DFT results

Crystal  Symmetry  System  Method  Remark  H height above the topmost atom of the film [angstrom]  Shortest H–Al adsorbate–substrate distance [angstrom]
CuAl2  I4/mcm  free-standing 1.1 nm thick (100) film, 11 atomic layers, both faces Al-terminated and cut 1.09 Å above the next Al layer, with 3.5 H atoms/nm² adsorbed in an ordered layer on the top face  r2SCAN  partly reconstructed from the ideal cut  1.56  1.59